Calculated properties

formula & system & functional & remark & result \\
\hline
Σ9 (221) symmetric tilt grain boundary about the [1-10] axis in CsCl-type RuAl with Cl in place of Ru & 3.75 solute atoms per nm² & LAK + Landauer transport & the same calculation in r2SCAN missed its lab check on pure metals' clean boundaries; the solute changed the boundary's structure; may not be converged & increase in resistance-area product over the clean boundary 1.11 fΩ m²; specific resistance 2.01 fΩ m²; mean electron reflectance 73.5 %; Landauer–Büttiker conductance per unit area 0.3656 ×10¹⁵ S/m² \\
O interstitial at the asymmetric Σ27 (1 -4 1)/(-11 -4 5) grain boundary in bcc Mo (θ = 35.4°) & site ranked 27 of 87 from the most stable by a learned potential, 0.79 solute atoms per nm² & PBEsol + Landauer transport & the same calculation in r2SCAN missed its lab check on pure metals' clean boundaries & increase in resistance-area product over the clean boundary 0.059 fΩ m²; specific resistance 0.968 fΩ m²; average reflection probability R for electrons incident from the (1 -4 1) grain 55.3 %; average reflection probability R for electrons incident from the (-11 -4 5) grain 54.6 %; Landauer–Büttiker conductance per unit area 0.5677 ×10¹⁵ S/m² \\
interstitial C at the asymmetric 86° grain boundary (8 -9 1 5)/(4 -3 -1 -15) in hcp Ru & site ranked 3 of 84 from the most stable by a learned potential, 0.97 solute atoms per nm² & r²SCAN + Landauer transport & this method missed its lab check on pure metals' clean boundaries & increase in resistance-area product over the clean boundary -0.007 fΩ m²; specific resistance 0.807 fΩ m²; average reflection probability R for electrons incident from the (8 -9 1 5) grain 54.0 %; average reflection probability R for electrons incident from the (4 -3 -1 -15) grain 59.9 %; Landauer–Büttiker conductance per unit area 0.7061 ×10¹⁵ S/m² \\
Co at the Σ5 [001] symmetric tilt grain boundary with (210) boundary plane in fcc Cu & substituting for Cu, 1.17 solute atoms per nm² & LDA + Landauer transport & the same calculation in r2SCAN missed its lab check on pure metals' clean boundaries; the solute hardly binds there; the solute's site lies off the boundary plane; the functionals differ widely on the added resistance; what a magnetic solute adds depends strongly on the functional; may not be converged & increase in resistance-area product over the clean boundary 0.115 fΩ m²; specific resistance 0.252 fΩ m²; mean electron reflectance 22.6 %; Landauer–Büttiker conductance per unit area 0.8977 ×10¹⁵ S/m² \\
S solute at the Σ9 (221)[1-10] STGB in fcc Rh & interstitial, 4.62 solute atoms per nm² & LAK + Landauer transport & the same calculation in r2SCAN missed its lab check on pure metals' clean boundaries; may not be converged & increase in resistance-area product over the clean boundary 0.109 fΩ m²; specific resistance 0.506 fΩ m²; mean electron reflectance 53.5 %; Landauer–Büttiker conductance per unit area 1.058 ×10¹⁵ S/m² \\
W on the Ni site at the Σ3 (112)[1-10] symmetric tilt grain boundary of CsCl-type NiAl & 4.98 solute atoms per nm² & r²SCAN + Landauer transport & this method missed its lab check on pure metals' clean boundaries; may not be converged & increase in resistance-area product over the clean boundary 0.862 fΩ m²; specific resistance 1.15 fΩ m²; mean electron reflectance 54.7 %; Landauer–Büttiker conductance per unit area 0.4742 ×10¹⁵ S/m² \\
Sc at the Σ11 (113)[1-10] symmetric tilt grain boundary in fcc Ir & substituting for Ir, 8.16 solute atoms per nm² & r²SCAN + Landauer transport & this method missed its lab check on pure metals' clean boundaries; may not be converged & increase in resistance-area product over the clean boundary 1.02 fΩ m²; specific resistance 1.31 fΩ m²; mean electron reflectance 72.7 %; Landauer–Büttiker conductance per unit area 0.5557 ×10¹⁵ S/m² \\